Calculated properties

| Compound | Symmetry | System | Functional | Remark | Result |
|---|---|---|---|---|---|
| 2H-tungsten disulfide | P63/mmc | H interstitial defect (H(i)), 2H polytype, at the measured lattice, charge -1, Cs symmetry, local vibrational mode: the highest of 4, mainly a stretch of S-H | RPBE | rough, as the stretch pulls hard on its neighbours | wave number within the harmonic approximation 1336 1/cm |
| amorphous InGaZnO4 of low density (4.75 g/cm³) | - | Zn atom (bonded to 4 O at 1.92 to 2.07 Å), defect-free, quenched sample 7 | LAK on r2SCAN geometries | such values missed their lab check; a learned potential made the glass | ⁶⁷Zn C_Q 45.4 MHz |
| shorted FeCAP made of (111)-oriented Pca21 Hf0.5Zr0.5O2 and Ru(0001) electrodes | - | 6 cation planes thick, ordered alloy, hcp Ru strained to fit the film, abrupt single-domain model, polarization counted from cubic fluorite, with 1 O added for each outermost cation at its top interface, polarized away from the top interface | PBEsol on r2SCAN+rVV10 geometries | the same calculation in HSE06 missed its lab check | EC − EF at the interface that the polarisation points away from 2.25 eV; EC − EF at the interface that the polarisation points towards 1.77 eV; hole barrier height for polarization directed away from the interface 1.71 eV; Φp (P pointing toward the interface) 2.18 eV |
| isolated neutral Mg–Ir atom pair | - | lowest electronic state found, relative to the separate atoms | scalar-relativistic PBE0 | not checked against measurements; lacks spin-orbit coupling, which matters here | pair interaction energy at an interatomic distance of 0.9 Å 168.8 eV; pair interaction energy at an interatomic distance of 1 Å 106.1 eV; pair interaction energy at an interatomic distance of 1.1 Å 66.97 eV; pair interaction energy at an interatomic distance of 1.2 Å 42.76 eV; pair interaction energy at an interatomic distance of 1.3 Å 27.57 eV; pair interaction energy at an interatomic distance of 1.4 Å 17.79 eV |
| alpha-ThSi2-type LaGe2 | I41/amd | r2SCAN structure | r2SCAN+SOC | - | (ρ₀λ)_a, constant mean free path 21.2 ×10⁻¹⁶ Ω m²; ρ₀λ product along c (constant mean free path approximation) 16.5 ×10⁻¹⁶ Ω m²; ρ0λ from the directionally averaged conductivity in the constant-mean-free-path approximation 19.4 ×10⁻¹⁶ Ω m² |
| amorphous multicomponent oxide with In, Ga and Zn cations in a mole ratio of 2:2:1 | - | O atom (bonded to 2 Ga and 1 Zn at 1.83 to 1.93 Å), defect-free, quenched sample 3 | HSE06 on r2SCAN geometries | such values missed their lab check; a learned potential made the glass | ¹⁷O QCC (C_Q) 5.08 MHz |
| hexagonal AlB2 (aluminum diboride) | P6/mmm | (10-10) top surface, current along [-12-10], single crystal with fully diffuse surfaces | r2SCAN + a Boltzmann size-effect model | not checked against measurements; its bulk resistivity comes from a calculation that missed its lab check | ρ(295 K) of a square wire, w = h = 5 nm 30.8 μΩ cm; ρ(295 K) of a square wire, w = h = 10 nm 17.5 μΩ cm; ρ(295 K) of a square wire, w = h = 20 nm 10.7 μΩ cm |
| gas-phase reaction Ru(CO)4(N2) → Ru(CO)4 + N2 | - | - | a collision-limit estimate on ωB97M(2)//PBE0-D3(BJ) | not checked against measurements; at the collision or kT/h limit | log₁₀ of the upper-bound high-pressure-limit rate coefficient in s⁻¹ at 200 °C 13.0 |
| the gas-phase dissociative ionization e⁻ + SiF3(dmae) → SiF2(dmae)⁺ + F + 2 e⁻ | - | dmae: 2-dimethylaminoethoxo | r2SCAN-D4//ωB97X-D3(BJ) | not checked against measurements | thermochemical reaction threshold ΔE(0 K) 11.62 eV |
| reaction WO2Cl2* + Si* → WO2Cl* + SiCl* on Si-terminated tetragonal WSi2(112) | - | - | r2SCAN+rVV10//rev-vdW-DF2 | the same calculation in rev-vdW-DF2 missed its lab check; the surface itself rearranges | E_act vs. separately adsorbed reactants 0.77 eV |
| reaction CH3* → CH2* + H* on Al-terminated θ-CuAl2(001) precovered with 4.1 CH3 per nm² | - | 1.46 nm² cell | optB88-vdW//rev-vdW-DF2 | the same calculation in rev-vdW-DF2 missed its lab check on clean surfaces' barriers; the surface itself rearranges | intrinsic activation energy of the surface step, from the adsorbed reactant 1.53 eV; transition-state energy relative to the separately adsorbed products 1.73 eV; ETS(covered) − ETS(clean), both relative to the gas phase -0.02 eV |
| bare Ru(0001) | - | reaction [C5H6O2]H* + RuCpEt(CO)2 → [C5H6O2]Ru(C5H5)(CO)2* + C2H6 (RuCpEt(CO)2 = dicarbonyl(cyclopentadienyl)(ethyl)ruthenium) at a full inhibitor layer of acetylacetone (enol) (bound by Hacac → C5H7O2* + ½ H2; 2.5 per nm²), 1.57 nm² cell | optB88-vdW//r2SCAN+rVV10 | not checked against measurements | ETS − E(separated reactants) 1.19 eV; activation energy from the adsorbed state 2.13 eV; final-state energy with products adsorbed, relative to reactants at infinite separation -0.34 eV |
| the reaction cyclo[CH(O)CH2CHCHCHCH]* → cyclo[CCH2CH(O)CHCHCH]* + H* on Mo(110) | - | - | harmonic transition-state theory on r2SCAN+rVV10//rev-vdW-DF2 | the same calculation in rev-vdW-DF2 missed its lab check on barriers | lg(k_fwd/s⁻¹) at 200 °C 7.5; lg(k_fwd/s⁻¹) at 300 °C 8.5; lg(k_fwd/s⁻¹) at 400 °C 9.2; base-10 logarithm of the per-site reverse rate constant in s⁻¹ at 300 °C and unit coverages 3.9 |
| monoclinic zirconia | - | Ta-C pair (Ta(Zr)–C(O)), charge -1, at a 4-fold site of O, C1 symmetry, local vibrational mode: the only one, mainly a stretch of Ta-C | RPBE at r2SCAN's lattice | its lab check passed, but had no case like this | wave number within the harmonic approximation 873 1/cm |
| amorphous In-Ga-Zn oxide (In:Ga:Zn = 1:1:2) | - | O atom (neighbours Ga at 1.83 Å (which has 4 O), Zn at 1.89 Å (4 O), Zn at 1.95 Å (4 O)), defect-free, quenched sample 1, 1 eV broadening, energy scale calibrated to ZnO's measured peak | r2SCAN with a full core hole | such values missed their lab check; a learned potential made the glass | oxygen K-edge photoabsorption onset (defined by σ reaching 0.25 Mb) 532.38 eV; O K-edge absorption centroid position in the 528–548 eV window 538.58 eV; photon energy of the 1st of 4 absorption maxima at the oxygen K edge 534.5 eV; O K-edge absorption peak energy (2nd of 4 peaks) 536.2 eV; energy of the 3rd of 4 absorption maxima at the oxygen K edge 541.7 eV; energy of the 4th of 4 peaks in the oxygen K-edge X-ray absorption spectrum 546.0 eV |
| elementary step Ta(NH2)Br* → Ta(HBr)(NH)* on the N termination of ε-TaN(10-11) | - | - | RPBE//rev-vdW-DF2 | only an estimate, as no saddle converged | intrinsic activation energy of the surface step, from the adsorbed reactant 2.69 eV |